Simulation summary

Compound, Space group, Case, Functional, Result
NbZrPb2O6, "P4/mmm, #123", "under uniaxial strain of +3% in the [001] direction, other dimensions fixed", PET-OMAD-S (machine-learned potential), E(ε) − E(0) 11.17 meV/atom; uniaxial stress (tension positive) 8.205 GPa
Al6Ni5Pd, "C2/m, #12", biaxially strained by -1.5% in the (010) plane, SevenNet-l3i5 (machine-learned potential), E(ε) − E(0) 1.230 meV/atom; ⟨σ_∥⟩ (tension positive) -0.986 GPa